Calculations on an H atom (neighbours Zn at 1.65 Å (which has 2 O), Zn at 1.73 Å (3 O); nearest O at 2.56 and 2.79 Å) at an O vacancy holding one H (charge 0; as H on metal; the missing O was bonded to 1 Ga and 2 Zn; nearest metals Zn at 1.6 Å, Ga at 1.9 Å, Zn at 1.9 Å, Zn at 3.1 Å and Zn at 3.5 Å) in a-Ga-Zn-O (cation ratio Ga:Zn = 1:5) with LAK on r²SCAN geometries (remark: not checked against measurements; a learned potential made the glass; it may ionize in a larger cell; this form is never the stable one in HSE06) yield an isotropic hyperfine coupling a_iso(¹H) of 125 MHz, a smallest-magnitude eigenvalue of the ¹H hyperfine matrix of 121 MHz, a ¹H hyperfine coupling tensor principal component (intermediate in magnitude) of 124 MHz and a ¹H HFCC (largest-magnitude principal component) of 129 MHz.
Calculations on an H atom (neighbours Ga at 1.63 Å (which has 4 O), Ga at 2.00 Å (5 O); nearest O at 2.41 and 2.53 Å) at an O vacancy with one H 4.0 Å away (charge 0; as H on metal; the missing O was bonded to 2 In and 2 Ga; the metals nearest to the vacant site are In at 1.7 Å, Zn at 1.8 Å, Ga at 2.2 Å, Ga at 3.2 Å and Ga at 3.6 Å) in amorphous 2:3:1 indium-gallium-zinc oxide with HSE06 on r²SCAN geometries (remark: not checked against measurements; a learned potential made the glass; it may ionize in a larger cell; this form is never the stable one in HSE06) yield an isotropic hyperfine coupling a_iso(¹H) of 25.3 MHz, a smallest-magnitude eigenvalue of the ¹H hyperfine matrix of 24.2 MHz, a ¹H hyperfine coupling tensor principal component (intermediate in magnitude) of 24.6 MHz and a ¹H HFCC (largest-magnitude principal component) of 27.2 MHz.